Calculations on C$_{2}$H$_{9}$N$_{4}$Se$_{4}$P (Cc, no. 9) with PBEsol+D3 (remark: doubtful) yield a mean electron mass of 1.40 m_e.

With DFT-PBEsol, we obtain for Pb$_{4}$Zr$_{3}$O$_{10}$ (I4/mmm, no. 139) a mean electron mass of 0.39 m_e.

With vdW-DF2, we obtain for Al$_{5}$As$_{4}$Sb (I$\bar{4}$, no. 82) (+2.25% uniaxial strain along [001]) a mean electron mass of 0.07 m_e.

Calculations on Sn$_{2}$CdO$_{3}$ (Pmn2$_{1}$, no. 31) (on the lattice of Sn2MgO3) with r2SCAN+D3(BJ) yield a mean electron mass of 0.31 m_e.

Calculations on MgBe$_{2}$Zn$_{2}$S$_{5}$ (R3m, no. 160) (-3% biaxial strain in the (10-10) plane, other dimensions held) with DFT-r2SCAN yield a mean electron mass of 0.42 m_e.

With DFT-PBEsol, we obtain for K$_{2}$BiSbO$_{4}$ (C2, no. 5) a mean electron mass of 0.63 m_e.

With DFT-PBEsol, we obtain for Be$_{3}$Zn$_{3}$S$_{4}$Te$_{2}$ (P3m1, no. 156) a mean electron mass of 0.22 m_e.

With TASK, we obtain for hexachlorobenzene (C$_{6}$Cl$_{6}$) (+1% biaxial strain in the (100) plane) (remark: doubtful) a mean electron mass of 5.19 m_e.